Simulation summary

At the r2SCAN meta-GGA level, monoclinic SrBa₃Ge₂Te₈ (space group Pm) shows an E_f of -1.2 eV per atom.
At the DFT-LDA level, tetragonal Sn₂ZrSc₃ (space group P4̄m2) (remark: doubtful: it includes the strain energy of another functional's geometry) shows an E_f of -0.6 eV per atom.
According to r2SCAN meta-GGA, tetragonal WTa₂Si₂ (space group P4/mbm) has an E_f of -0.4 eV per atom.
At the r2SCAN meta-GGA level, rhombohedral Ta₂Si₃Ge₅ (space group R3m) shows an E_f of 0.5 eV per atom.